When one impact of a neutral 5 eV F atom on (2×1)-reconstructed silicon (100) surface with one bromine atom bonded to each dimer atom (vertical incidence, aimed 0.1 Å from the highest Si, line passing 0.77 Å from an Br at z = +2.1 Å and 0.10 Å from an Si at z = 0 (z up from the top), slab 0 K, depth below the host's top atom, negative above) is calculated with r2SCAN molecular dynamics (remark: one trajectory, not a mean), the depth coordinate of the projectile at time 51.2 fs is -3.27 angstrom, the depth coordinate of the projectile at time 62 fs is -3.37 angstrom, the depth coordinate of the projectile at time 73.6 fs is -3.60 angstrom, the depth coordinate of the projectile at time 85.1 fs is -4.00 angstrom, the depth coordinate of the projectile at time 107.8 fs is -4.84 angstrom and the depth coordinate of the projectile at time 119.3 fs is -5.25 angstrom.